EuCuSb (P6_3/mmc, hexagonal) was studied in r²SCAN, where its vibrational free energy F_vib at T = 50 K equals 19 meV per atom, its vibrational free energy F_vib at T = 100 K equals 12 meV per atom, its vibrational free energy F_vib at T = 200 K equals -16 meV per atom, its vibrational free energy F_vib at T = 298 K equals -55 meV per atom, its vibrational free energy F_vib at T = 600 K equals -222 meV per atom and its vibrational free energy F_vib at T = 1000 K equals -502 meV per atom. MgZnS2 (R3m, rhombohedral) was studied in r²SCAN (remark: signs depend on the cell's orientation), where its piezoelectric charge coefficient d15 equals 5.6 pC/N, its piezoelectric charge coefficient d22 equals 1.6 pC/N, its piezoelectric charge coefficient d31 equals 1.5 pC/N and its piezoelectric charge coefficient d33 equals -3.0 pC/N. Within r²SCAN, K3Sm(PO4)2 (P2_1/m, monoclinic) is found to have a distance between the nearest phosphorus and oxygen atoms of 1.53 Å, a distance between the nearest samarium and oxygen atoms of 2.31 Å and a distance between the nearest potassium and oxygen atoms of 2.62 Å. Electrons in Ag2SiS3 (P21/c) was studied in HSE06 + spin-orbit coupling, where its peak thermoelectric power factor per relaxation time at 300 K equals 2.1 ×10¹⁰ W/(m K² s), its peak thermoelectric power factor per relaxation time at 600 K equals 5.7 ×10¹⁰ W/(m K² s) and its peak thermoelectric power factor per relaxation time at 900 K equals 11 ×10¹⁰ W/(m K² s).